DD-PBE0 on HSE06 geometries predicts that a hafnium–oxygen divacancy (v_Hf–v_O) in monoclinic hafnium oxide [P21/c, monoclinic] (charge -3, spin 1/2, on the O site with 3 Hf at a mean 2.08 Å, about C1 symmetry, nucleus: Hf with 6 O at 2.03 to 2.23 Å, with the most spin) has a spin-up minus spin-down electron count in the atom's Voronoi cell of 0.379 electrons.
HSE06 gives the zinc–vacancy pair (Zn_Si–v_Si) in diamond cubic silicon (charge -2, spin 1, about C3v symmetry, nucleus: Si with 4 Si at 2.35 to 2.37 Å, 2.37 Å from the atom with the most spin, mean of 6 alike) a spin-up minus spin-down electron count in the atom's Voronoi cell of 0.042 electrons, a PAW-sphere s spin population of the atom of 0.002 electrons, a site-projected net spin of p character (PAW sphere) of 0.010 electrons and an integrated d spin density inside the atomic PAW sphere of 0.003 electrons.
DD-PBE0 on HSE06 geometries predicts that the titanium-hydrogen pair (Ti_Si–H_i) in β-silicon nitride [P63/m, hexagonal] (charge -2, spin 1/2, about Cs symmetry, nucleus: Ti with 1 H at 1.78 Å and 4 N at 1.93 to 2.07 Å, part of the defect and with the most spin) has a spin-up minus spin-down electron count in the atom's Voronoi cell of 0.837 electrons.
r²SCAN on HSE06 geometries gives the magnesium-vacancy pair (Mg_Si–v_O) in alpha-quartz silica [P3221, trigonal] (charge +1, spin 1/2, about C1 symmetry, nucleus: Si with 4 O at 1.59 to 1.67 Å, 1.67 Å from the atom with the most spin) (remark: HSE06, which gave the structure, may spread the hole too far) a spin-up minus spin-down electron count in the atom's Voronoi cell of -0.011 electrons.